DFT results

Formula	Symmetry	Method	Cell volume per atom [A^3/atom]
Sr2FeUO6	P21/c	r2SCAN+U	14.0